Simulation summary

S trapped at a vacancy of Al in AuAl2 in Fm-3m (S next to 4 Au and 6 Al) was studied in PBEsol on rescaled r²SCAN geometries (remark: not checked against measurements; the lowest interstitial has a host atom off its site, which may take a high barrier to reach; in the undisturbed crystal it would dissolve less, bind to vacancies more strongly and perhaps move faster), where its interstitial S–vacancy binding energy without zero-point correction (positive = attractive) equals 2.08 eV and its Eb(S–vacancy) for interstitial S (positive = bound, incl. r²SCAN ZPE) equals 2.09 eV.